Relaxed structures from a DFT study of interstitial Ga at the perfect 60° dislocation in Si (Fd-3m)

They can include metastable forms and reference structures, such as a clean host or a free molecule. Learned potentials proposed many of the starting structures, and made any amorphous part.

The defect in the dipole's cell (GaSi576, charge +1), relaxed in r2SCAN:
577
Lattice="18.2425 -18.9558 -1.0481 21.6862 18.9558 0.6063 0 0 15.3992" pbc="T T T"
Si 23.818 -0.401 -0.183
Si 25.958 0.449 -0.176
Si 17.624 -2.762 -0.061
Si 19.823 -16.202 0.009
Si 22.108 -15.406 0.021
Si 22.256 -5.929 0.05
Si 15.475 -3.597 0.007
Si 22.092 -3.564 -0.034
Si 24.298 -2.739 -0.006
Si 15.492 -15.426 0.066
Si 15.64 -13.076 0.135
Si 22.27 -13.039 0.071
Si 24.543 -12.281 0.111
Si 17.846 -12.248 0.088
Si 17.889 -9.889 0.106
Si 24.584 -9.888 0.108
Si 20.1 -9.087 0.082
Si 13.499 -6.829 0.145
Si 20.044 -6.724 0.05
Si 26.819 -6.679 0.124
Si 15.641 -5.949 0.087
Si 11.297 -3.179 0.142
Si 13.542 -9.145 0.175
Si 26.839 -9.098 0.167
Si 29.078 -5.836 0.202
Si 29.057 -3.409 0.192
Si 11.342 -9.871 0.344
Si 10.892 -0.931 0.331
Si 31.544 -2.665 0.365
Si 32.243 -0.307 0.444
Si 9.127 -6.141 0.482
Si 38.798 -0.426 0.512
Si 34.523 0.411 0.511
Si 6.912 -6.78 0.604
Si 9.143 -3.856 0.587
Si 34.958 2.745 0.73
Si 4.99 -2.746 0.755
Si 30.79 3.873 0.922
Si 33.029 6.78 0.883
Si 5.434 -0.412 0.968
Si 7.709 0.308 1.038
Si 1.148 0.411 0.973
Si 30.81 6.156 1.01
Si 8.4 2.616 1.133
Si 28.595 9.871 1.142
Si 29.055 0.914 1.172
Si 28.64 3.167 1.336
Si 10.842 3.284 1.341
Si 10.841 5.736 1.296
Si 26.435 6.822 1.338
Si 13.088 9.049 1.316
Si 26.396 9.14 1.308
Si 24.301 13.068 1.348
Si 17.677 5.909 1.432
Si 24.295 5.938 1.395
Si 13.094 6.625 1.36
Si 19.887 6.707 1.431
Si 19.836 9.07 1.4
Si 15.343 9.853 1.374
Si 22.047 9.876 1.376
Si 15.392 12.249 1.372
Si 22.096 12.236 1.394
Si 17.665 13.016 1.412
Si 24.457 15.419 1.417
Si 15.623 2.722 1.495
Si 22.308 2.748 1.541
Si 17.83 3.544 1.515
Si 24.456 3.585 1.476
Si 17.836 15.384 1.465
Si 20.121 16.187 1.474
Si 13.975 -0.459 1.674
Si 20.537 -0.415 1.726
Si 16.114 0.386 1.662
Si 22.714 0.406 1.736
Si 27.188 -0.298 1.759
Si 18.76 -15.399 1.946
Si 18.751 -3.57 1.88
Si 25.526 -3.509 1.947
Si 14.374 -2.808 1.926
Si 20.934 -2.762 1.871
Si 16.524 -16.236 1.97
Si 18.929 -13.039 2.002
Si 21.168 -12.24 1.997
Si 21.216 -9.873 2.006
Si 16.795 -9.097 2.037
Si 23.454 -9.087 2.023
Si 16.735 -6.744 2.012
Si 23.412 -6.707 1.987
Si 18.919 -5.93 1.968
Si 25.646 -5.894 2.026
Si 12.362 -3.906 2.047
Si 27.764 -2.621 2.019
Si 14.579 -12.258 2.068
Si 14.611 -9.922 2.096
Si 27.971 -9.931 2.113
Si 12.434 -6.188 2.123
Si 30.234 -6.647 2.151
Si 32.519 -5.891 2.245
Si 10.236 -9.158 2.307
Si 32.662 -3.502 2.307
Si 31.182 0.723 2.271
Si 10.229 -6.859 2.368
Si 35.002 -2.759 2.351
Si 35.504 -0.427 2.438
Si 8.124 -2.951 2.547
Si 37.774 0.383 2.454
Si 5.863 -5.961 2.552
Si 5.938 -3.635 2.648
Si 33.963 3.622 2.672
Si 10.845 -0.898 2.775
Si 31.759 2.948 2.771
Si 34.059 5.951 2.777
Si 2.19 -0.399 2.898
Si 4.478 0.404 2.937
Si 8.568 -0.669 2.959
Si 4.953 2.74 2.994
Si 29.713 6.842 2.984
Si 29.695 9.142 3.041
Si 7.299 3.461 3.06
Si 7.418 5.851 3.093
Si 27.551 6.051 3.241
Si 9.708 6.59 3.198
Si 11.965 9.881 3.226
Si 25.307 9.938 3.226
Si 12.149 2.621 3.322
Si 14.287 5.871 3.306
Si 16.521 6.687 3.344
Si 23.189 6.728 3.319
Si 16.483 9.067 3.309
Si 23.136 9.082 3.294
Si 18.72 9.856 3.325
Si 18.774 12.225 3.335
Si 25.343 12.263 3.259
Si 21.014 13.027 3.33
Si 25.558 2.795 3.416
Si 14.397 3.489 3.384
Si 21.174 3.557 3.447
Si 27.644 3.724 3.37
Si 21.006 5.916 3.362
Si 21.191 15.387 3.389
Si 23.434 16.22 3.371
Si 12.69 0.303 3.502
Si 18.992 2.746 3.461
Si 17.221 -0.426 3.629
Si 19.385 0.399 3.622
Si 23.925 -0.393 3.682
Si 26.092 0.486 3.687
Si 22.101 -3.559 3.816
Si 17.631 -2.768 3.795
Si 24.315 -2.742 3.841
Si 19.823 -16.198 3.86
Si 15.469 -15.43 3.902
Si 22.105 -15.396 3.871
Si 22.271 -13.031 3.92
Si 17.841 -12.251 3.936
Si 20.099 -9.087 3.93
Si 20.046 -6.722 3.897
Si 15.639 -5.957 3.942
Si 22.258 -5.926 3.898
Si 15.485 -3.603 3.851
Si 11.219 -2.998 3.856
Si 15.631 -13.076 3.973
Si 24.545 -12.271 3.959
Si 17.887 -9.891 3.955
Si 24.59 -9.879 3.957
Si 26.846 -9.083 4.016
Si 13.511 -6.871 4.05
Si 26.835 -6.658 3.972
Si 29.087 -5.774 4.035
Si 29.081 -3.324 3.987
Si 13.543 -9.181 4.054
Si 11.337 -9.901 4.198
Si 31.504 -2.639 4.192
Si 32.066 -0.304 4.21
Si 9.135 -6.094 4.32
Si 34.407 0.413 4.326
Si 6.921 -6.751 4.447
Si 9.134 -3.796 4.412
Si 38.807 -0.431 4.366
Si 5.015 -2.747 4.621
Si 34.927 2.737 4.563
Si 33.016 6.747 4.738
Si 1.135 0.418 4.817
Si 30.801 3.79 4.777
Si 5.536 -0.423 4.859
Si 30.802 6.089 4.865
Si 7.88 0.288 4.976
Si 8.433 2.623 4.993
Si 28.597 9.897 4.987
Si 26.424 6.859 5.13
Si 26.393 9.17 5.127
Si 10.857 3.293 5.2
Si 10.847 5.742 5.151
Si 24.296 5.943 5.238
Si 13.099 6.626 5.213
Si 13.091 9.048 5.17
Si 15.344 9.854 5.226
Si 22.047 9.877 5.227
Si 15.394 12.247 5.226
Si 22.097 12.237 5.247
Si 24.307 13.065 5.209
Si 15.612 2.721 5.342
Si 28.717 2.983 5.321
Si 24.447 3.588 5.328
Si 17.674 5.905 5.283
Si 19.886 6.705 5.284
Si 19.836 9.07 5.252
Si 17.667 13.013 5.263
Si 17.842 15.379 5.317
Si 24.473 15.418 5.281
Si 20.122 16.184 5.325
Si 22.301 2.752 5.384
Si 17.827 3.537 5.365
Si 13.843 -0.504 5.496
Si 16.01 0.374 5.497
Si 22.713 0.409 5.549
Si 20.55 -0.416 5.556
Si 18.755 -3.574 5.733
Si 20.937 -2.763 5.718
Si 27.249 -0.324 5.68
Si 16.508 -16.233 5.811
Si 18.751 -15.403 5.794
Si 21.165 -12.243 5.848
Si 23.412 -6.71 5.836
Si 18.927 -5.932 5.818
Si 12.29 -3.738 5.809
Si 25.536 -3.514 5.795
Si 14.376 -2.812 5.763
Si 18.925 -13.042 5.852
Si 14.595 -12.274 5.923
Si 21.214 -9.875 5.856
Si 16.8 -9.096 5.887
Si 23.453 -9.089 5.873
Si 16.743 -6.742 5.862
Si 12.385 -6.062 5.938
Si 25.647 -5.896 5.875
Si 27.783 -2.644 5.86
Si 14.628 -9.948 5.955
Si 27.974 -9.923 5.961
Si 30.229 -6.622 5.986
Si 10.239 -9.142 6.146
Si 32.516 -5.874 6.089
Si 32.64 -3.482 6.122
Si 10.22 -6.84 6.206
Si 34.987 -2.756 6.189
Si 35.464 -0.419 6.247
Si 31.37 0.658 6.224
Si 37.752 0.386 6.285
Si 5.88 -5.954 6.408
Si 8.185 -2.95 6.42
Si 29.092 0.883 6.402
Si 5.981 -3.625 6.513
Si 34.002 3.627 6.534
Si 31.816 2.939 6.637
Si 34.074 5.953 6.631
Si 2.169 -0.394 6.728
Si 4.439 0.416 6.746
Si 4.952 2.747 6.835
Si 29.707 6.854 6.815
Si 8.769 -0.726 6.916
Si 7.3 3.477 6.9
Si 7.418 5.863 6.938
Si 29.7 9.154 6.877
Si 9.708 6.599 7.046
Si 27.571 3.895 7.127
Si 27.502 6.178 7.056
Si 23.141 9.084 7.144
Si 11.963 9.898 7.071
Si 25.324 9.914 7.084
Si 25.361 12.25 7.114
Si 12.152 2.589 7.18
Si 14.394 3.478 7.237
Si 14.284 5.861 7.159
Si 21.014 5.914 7.213
Si 16.517 6.681 7.195
Si 23.198 6.731 7.168
Si 16.481 9.061 7.158
Si 18.718 9.854 7.175
Si 18.771 12.222 7.186
Si 21.009 13.024 7.18
Si 21.186 15.384 7.238
Si 23.421 16.224 7.214
Si 18.995 2.745 7.31
Si 25.561 2.793 7.253
Si 21.179 3.554 7.299
Si 17.22 -0.421 7.445
Si 12.753 0.276 7.425
Si 23.82 -0.404 7.516
Si 19.396 0.398 7.452
Si 25.959 0.442 7.504
Si 17.622 -2.763 7.637
Si 19.823 -16.201 7.707
Si 22.109 -15.404 7.721
Si 20.044 -6.725 7.749
Si 22.255 -5.929 7.747
Si 15.474 -3.598 7.705
Si 22.098 -3.564 7.663
Si 24.304 -2.742 7.679
Si 15.484 -15.431 7.765
Si 15.637 -13.08 7.833
Si 22.273 -13.036 7.77
Si 17.843 -12.25 7.787
Si 24.547 -12.274 7.81
Si 17.888 -9.891 7.805
Si 24.591 -9.88 7.807
Si 20.099 -9.088 7.78
Si 13.498 -6.831 7.844
Si 26.839 -6.656 7.82
Si 15.639 -5.95 7.785
Si 29.093 -3.315 7.838
Si 11.297 -3.179 7.842
Si 13.539 -9.149 7.873
Si 26.848 -9.082 7.866
Si 29.092 -5.768 7.885
Si 11.34 -9.877 8.041
Si 31.534 -2.633 8.044
Si 10.892 -0.931 8.03
Si 32.231 -0.325 8.143
Si 9.126 -6.14 8.181
Si 38.796 -0.426 8.209
Si 34.505 0.401 8.213
Si 6.911 -6.779 8.303
Si 9.142 -3.855 8.286
Si 34.951 2.735 8.426
Si 4.99 -2.746 8.456
Si 30.796 3.848 8.594
Si 33.025 6.774 8.578
Si 5.434 -0.411 8.668
Si 7.709 0.309 8.737
Si 1.147 0.412 8.672
Si 30.811 6.134 8.699
Si 29.043 0.916 8.849
Si 8.4 2.617 8.832
Si 28.595 9.872 8.839
Si 28.641 3.166 9.029
Si 10.842 3.285 9.041
Si 10.841 5.738 8.995
Si 26.433 6.826 9.029
Si 13.088 9.05 9.012
Si 26.395 9.143 9.005
Si 24.301 13.068 9.048
Si 17.677 5.908 9.131
Si 24.294 5.938 9.093
Si 13.095 6.625 9.058
Si 19.888 6.707 9.13
Si 19.837 9.07 9.1
Si 15.343 9.854 9.071
Si 22.047 9.876 9.075
Si 15.392 12.249 9.067
Si 22.096 12.236 9.094
Si 17.664 13.018 9.112
Si 24.457 15.419 9.118
Si 15.623 2.721 9.194
Si 22.307 2.748 9.24
Si 17.83 3.544 9.214
Si 24.456 3.585 9.169
Si 17.836 15.387 9.159
Si 20.121 16.187 9.173
Si 13.975 -0.459 9.373
Si 20.536 -0.415 9.425
Si 16.114 0.385 9.362
Si 22.712 0.406 9.43
Si 27.184 -0.296 9.452
Si 18.761 -15.398 9.644
Si 18.749 -3.57 9.577
Si 25.526 -3.508 9.635
Si 14.374 -2.809 9.625
Si 20.931 -2.762 9.563
Si 16.525 -16.235 9.667
Si 18.93 -13.039 9.7
Si 21.168 -12.24 9.695
Si 21.217 -9.873 9.704
Si 16.795 -9.097 9.735
Si 23.454 -9.086 9.721
Si 16.735 -6.744 9.711
Si 23.413 -6.707 9.683
Si 18.919 -5.93 9.665
Si 25.647 -5.893 9.719
Si 12.362 -3.906 9.746
Si 27.763 -2.617 9.685
Si 14.579 -12.258 9.766
Si 14.611 -9.922 9.794
Si 27.972 -9.93 9.809
Si 30.23 -6.639 9.828
Si 12.434 -6.188 9.822
Si 32.517 -5.896 9.94
Si 10.236 -9.158 10.004
Si 32.657 -3.51 9.952
Si 34.997 -2.761 10.045
Si 31.17 0.722 9.961
Si 10.229 -6.859 10.066
Si 35.505 -0.429 10.131
Si 8.125 -2.951 10.246
Si 37.775 0.383 10.154
Si 5.863 -5.961 10.252
Si 5.938 -3.636 10.348
Si 33.962 3.622 10.367
Si 10.845 -0.898 10.475
Si 31.758 2.945 10.459
Si 34.058 5.951 10.473
Si 2.19 -0.399 10.597
Si 4.478 0.404 10.636
Si 8.568 -0.67 10.658
Si 4.953 2.741 10.693
Si 29.714 6.838 10.671
Si 29.696 9.14 10.735
Si 7.299 3.461 10.759
Si 7.418 5.852 10.792
Si 27.546 6.067 10.936
Si 9.708 6.591 10.896
Si 11.963 9.886 10.918
Si 25.307 9.937 10.925
Si 12.15 2.621 11.021
Si 27.631 3.743 11.044
Si 14.287 5.871 11.004
Si 16.521 6.686 11.043
Si 23.189 6.728 11.017
Si 16.483 9.066 11.006
Si 23.136 9.082 10.994
Si 18.72 9.856 11.024
Si 18.773 12.225 11.033
Si 25.343 12.263 10.959
Si 21.013 13.027 11.03
Si 25.553 2.8 11.114
Si 14.397 3.489 11.083
Si 21.174 3.558 11.145
Si 21.006 5.916 11.062
Si 21.19 15.387 11.088
Si 23.433 16.219 11.071
Si 12.69 0.303 11.201
Si 18.992 2.746 11.161
Si 17.221 -0.426 11.329
Si 19.384 0.4 11.322
Si 23.919 -0.389 11.381
Si 26.087 0.491 11.373
Si 22.092 -3.559 11.51
Si 17.632 -2.768 11.494
Si 24.302 -2.739 11.52
Si 19.823 -16.198 11.558
Si 15.48 -15.422 11.601
Si 22.104 -15.398 11.57
Si 22.269 -13.033 11.619
Si 17.845 -12.248 11.634
Si 20.1 -9.086 11.628
Si 20.045 -6.722 11.595
Si 15.64 -5.956 11.641
Si 22.258 -5.926 11.593
Si 15.486 -3.602 11.55
Si 29.056 -3.371 11.644
Si 11.22 -2.998 11.556
Si 15.635 -13.069 11.671
Si 24.543 -12.274 11.658
Si 17.889 -9.888 11.653
Si 24.586 -9.883 11.655
Si 26.842 -9.092 11.715
Si 13.511 -6.869 11.748
Si 26.824 -6.67 11.666
Si 29.078 -5.811 11.725
Si 13.544 -9.179 11.753
Si 11.337 -9.897 11.896
Si 31.528 -2.646 11.872
Si 32.096 -0.271 11.898
Si 9.136 -6.095 12.019
Si 34.437 0.43 12.028
Si 6.921 -6.753 12.145
Si 9.135 -3.797 12.111
Si 38.809 -0.433 12.064
Si 5.015 -2.748 12.321
Si 34.939 2.754 12.259
Si 33.018 6.751 12.435
Si 1.136 0.417 12.516
Si 30.806 3.804 12.462
Si 5.535 -0.424 12.558
Si 30.8 6.103 12.559
Si 7.879 0.287 12.675
Si 8.433 2.622 12.692
Si 28.598 9.895 12.684
Si 10.847 5.741 12.849
Si 26.423 6.862 12.831
Si 26.393 9.172 12.828
Si 10.857 3.292 12.899
Si 24.295 5.945 12.939
Si 13.098 6.626 12.91
Si 13.089 9.049 12.864
Si 15.344 9.85 12.923
Si 22.048 9.876 12.926
Si 15.393 12.242 12.919
Si 22.097 12.237 12.946
Si 24.307 13.064 12.909
Si 15.612 2.721 13.042
Si 28.706 3.042 13
Si 24.444 3.59 13.027
Si 17.673 5.905 12.983
Si 19.886 6.705 12.983
Si 19.836 9.07 12.951
Si 17.665 13.01 12.962
Si 17.836 15.376 13.011
Si 24.473 15.418 12.981
Si 20.119 16.182 13.023
Si 22.299 2.754 13.084
Si 17.826 3.538 13.065
Si 13.843 -0.505 13.196
Si 16.01 0.374 13.197
Si 22.711 0.412 13.249
Si 20.548 -0.414 13.257
Si 18.756 -3.572 13.432
Si 20.937 -2.761 13.417
Si 27.235 -0.308 13.384
Si 16.512 -16.231 13.511
Si 18.754 -15.402 13.493
Si 21.165 -12.243 13.547
Si 23.404 -6.712 13.535
Si 18.929 -5.929 13.517
Si 12.29 -3.738 13.509
Si 25.474 -3.527 13.487
Si 14.377 -2.812 13.463
Si 18.925 -13.041 13.551
Si 14.607 -12.26 13.622
Si 21.212 -9.875 13.555
Si 16.805 -9.09 13.586
Si 23.451 -9.093 13.572
Si 16.746 -6.737 13.562
Si 12.386 -6.062 13.638
Si 25.642 -5.908 13.573
Si 27.746 -2.696 13.556
Si 14.634 -9.938 13.655
Si 27.971 -9.929 13.66
Si 30.225 -6.637 13.685
Si 10.24 -9.142 13.845
Si 32.516 -5.892 13.787
Si 32.655 -3.504 13.822
Ga 30.072 -1.46 13.78
Si 10.22 -6.839 13.906
Si 34.995 -2.757 13.891
Si 35.475 -0.419 13.948
Si 31.429 0.779 13.926
Si 37.761 0.387 13.985
Si 5.881 -5.956 14.107
Si 8.186 -2.95 14.12
Si 29.09 0.966 14.123
Si 5.982 -3.627 14.212
Si 34.038 3.658 14.234
Si 34.086 5.979 14.331
Si 2.17 -0.395 14.427
Si 4.439 0.415 14.446
Si 31.838 3.048 14.354
Si 4.952 2.746 14.535
Si 29.708 6.856 14.517
Si 8.769 -0.727 14.616
Si 7.299 3.475 14.599
Si 7.417 5.86 14.637
Si 29.7 9.156 14.577
Si 9.707 6.595 14.745
Si 27.567 3.901 14.836
Si 27.502 6.185 14.759
Si 23.141 9.085 14.845
Si 11.962 9.888 14.769
Si 25.325 9.913 14.786
Si 25.361 12.25 14.814
Si 12.152 2.589 14.88
Si 14.393 3.479 14.937
Si 14.283 5.863 14.857
Si 21.014 5.915 14.913
Si 16.517 6.682 14.895
Si 23.198 6.731 14.869
Si 16.48 9.062 14.858
Si 18.717 9.853 14.875
Si 18.771 12.221 14.885
Si 21.009 13.024 14.88
Si 21.183 15.384 14.937
Si 23.419 16.224 14.913
Si 18.995 2.746 15.011
Si 25.556 2.799 14.953
Si 21.178 3.555 15
Si 17.219 -0.421 15.145
Si 12.753 0.276 15.125
Si 19.395 0.399 15.153
